Task: estimate the r²SCAN+rVV10 result for C11H18N4S3 (P21).
Answer: heat of formation -0.08 eV/atom